| crystal | symmetry | case | theory | remark | result |
|---|---|---|---|---|---|
| spinel Mg2GeO4 | - | Si_O, 1 out of 32 | PBEsol | - | total spin magnetic moment of the cell 2 μ_B; maximum spin magnetic moment on a single atom 0.546 μ_B |
| monoclinic Al2Ga3N2As3 | Cm | As_i⁰, 40 atoms per supercell | optB86b-vdW | - | total spin magnetic moment of the cell 0.932 μ_B; maximum spin magnetic moment on a single atom 0.185 μ_B |
| Ca2Nb2O7 | Fd-3m | Mo substituting for Nb, 1 in 8 | r2SCAN | - | total spin magnetic moment of the cell 1 μ_B |
| MnFe3PdNi | Pm | Co substituting for Pd, 1 in 6 | LDA | doubtful: a reported test of magnetic order or of stability may not show what is said of it | total spin magnetic moment of the cell 73.47 μ_B; maximum spin magnetic moment on a single atom 3.008 μ_B |
| rhombohedral Lu4Sr3O9 | R3 | V_Lu⁰ (site 4 of 4), 32 atoms per supercell | WC | - | total spin magnetic moment of the cell 3 μ_B; maximum spin magnetic moment on a single atom 0.443 μ_B |
| monoclinic Ge2N2O | Cm | Zn_Ge, 1 out of 12 | LDA | - | total spin magnetic moment of the cell 2 μ_B; maximum spin magnetic moment on a single atom 0.741 μ_B |
| CdI2-type NiO2 | - | Br_O, 8.33% Br doping | optB88-vdW | - | total spin magnetic moment of the cell 1 μ_B; maximum spin magnetic moment on a single atom 0.204 μ_B |
| monoclinic Ti3CrC3N | Cm | V_N⁰, 32 atoms per supercell | HISS | - | total spin magnetic moment of the cell 0.271 μ_B; maximum spin magnetic moment on a single atom 2.312 μ_B |
| CdBi2PbO6 | R3 | F substituting for O (site 1 of 2), 1 in 24 | r2SCAN+rVV10 | - | total spin magnetic moment of the cell 1 μ_B; maximum spin magnetic moment on a single atom 0.169 μ_B |
| cinnabar-type HgO | - | Au_Hg, 1 out of 12 | vdW-DF-cx | doubtful | total spin magnetic moment of the cell 0.000 μ_B; maximum spin magnetic moment on a single atom 0.000 μ_B |
| LTO NiLa2O4 | - | Sc_La, 25% Sc doping | SOGGA | doubtful: the moment doesn't fit the electron count, so bands are partly filled on this k-mesh | total spin magnetic moment of the cell 3.5 μ_B; maximum spin magnetic moment on a single atom 1.394 μ_B |
| InAl4BAs6 | P3m1 | Sn substituting for As (site 4 of 6), 1 in 24 | LDA | doubtful: the moment doesn't fit the electron count, so bands are partly filled on this k-mesh | total spin magnetic moment of the cell 0.779 μ_B; maximum spin magnetic moment on a single atom 0.167 μ_B |
| tetragonal rutile SnO2 | - | Cu_Sn, 1 out of 8 | SCAN+rVV10 | doubtful: the moment doesn't fit the electron count, so bands are partly filled on this k-mesh | total spin magnetic moment of the cell 0.507 μ_B; maximum spin magnetic moment on a single atom 0.279 μ_B |
| Al2CS | P-4m2 | Hg substituting for Al, 1 in 16 | revTPSS | - | total spin magnetic moment of the cell 1 μ_B; maximum spin magnetic moment on a single atom 0.151 μ_B |
| chalcopyrite CuGaS2 | I-42d | Rh substituting for Cu, 1 in 8 | revPBE0 | - | total spin magnetic moment of the cell 2 μ_B; maximum spin magnetic moment on a single atom 1.259 μ_B |
| monoclinic AgNCO | P21/m | Sn_N, 1 out of 8 | r2SCAN+D3(BJ) | - | total spin magnetic moment of the cell 1 μ_B; maximum spin magnetic moment on a single atom 0.101 μ_B |
| trigonal Eu2H3Cl | P-3m1 | V_Cl⁰, 24 atoms per supercell | PBEsol | doubtful | total spin magnetic moment of the cell 56.12 μ_B; maximum spin magnetic moment on a single atom 6.623 μ_B |
| monoclinic Ga2Ge2O7 | P21/c | Cr_Ge, 1 out of 8 | PBEsol | - | total spin magnetic moment of the cell 2 μ_B |
| triclinic Mo2K2O7 | P-1 | F_O (site 3 of 7), 1 out of 28 | PBEsol | - | total spin magnetic moment of the cell 1 μ_B; maximum spin magnetic moment on a single atom 0.447 μ_B |
| monoclinic CrLi2Cl4 | C2/c | V_Li⁰ (6-fold site), 28 atoms per supercell | PBEsol | not the ground state | total spin magnetic moment of the cell 15 μ_B; maximum spin magnetic moment on a single atom 3.422 μ_B |
| tetragonal MnNaK2Cl6 | I4/m | Ba_K, 1 out of 6 | r2SCAN | - | total spin magnetic moment of the cell 13 μ_B; maximum spin magnetic moment on a single atom 4.145 μ_B |
| trigonal RhNiKCl6 | P312 | Ni_i⁰, 27 atoms per supercell | PBEsol | - | total spin magnetic moment of the cell 6.001 μ_B; maximum spin magnetic moment on a single atom 1.361 μ_B |
| 1T-HfSe2 | P-3m1 | Mn_Hf, 1 out of 9 | rVV10 | - | total spin magnetic moment of the cell 3 μ_B; maximum spin magnetic moment on a single atom 3.030 μ_B |
| half-Heusler CoVGe | - | P_Ge, 1 out of 8 | r2SCAN+rVV10 | - | total spin magnetic moment of the cell 0.969 μ_B; maximum spin magnetic moment on a single atom 0.956 μ_B |
| orthorhombic AlGd3O6 | Cmc21 | Cu_i⁰, 40 atoms per supercell | r2SCAN | - | total spin magnetic moment of the cell 85 μ_B; maximum spin magnetic moment on a single atom 6.846 μ_B |
| layered perovskite NiRb2F4 | - | Cu_Ni, 1 out of 4 | r2SCAN | - | total spin magnetic moment of the cell 1 μ_B; maximum spin magnetic moment on a single atom 1.724 μ_B |
| triclinic Ga2MnS2Se2 | P1 | In_Ga (site 2 of 2), 1 out of 10 | r2SCAN | - | total spin magnetic moment of the cell 25 μ_B; maximum spin magnetic moment on a single atom 4.376 μ_B |
| tetragonal CoRh3Ti4 | P4/mmm | Zr_Ti (13-fold site), 1 out of 16 | PBEsol | doubtful | total spin magnetic moment of the cell 2.923 μ_B |
| FeGe3 | P-1 | neutral Ge vacancy (site 2 of 3), 32-atom cell | PBEsol | doubtful | total spin magnetic moment of the cell 0.170 μ_B; maximum spin magnetic moment on a single atom 0.025 μ_B |
| orthorhombic In3Sc4N7 | Immm | V_Sc⁰ (site 2 of 2), 28 atoms per supercell | r2SCAN+rVV10 | - | total spin magnetic moment of the cell 2.972 μ_B; maximum spin magnetic moment on a single atom 0.448 μ_B |
| alpha-cristobalite SiO2 | - | Nb_Si, 6.25% Nb doping | r2SCAN | - | total spin magnetic moment of the cell 1 μ_B; maximum spin magnetic moment on a single atom 0.510 μ_B |
| GeS2 | I-42d | Re substituting for Ge, 1 in 10 | PBEsol | - | total spin magnetic moment of the cell 1 μ_B; maximum spin magnetic moment on a single atom 0.496 μ_B |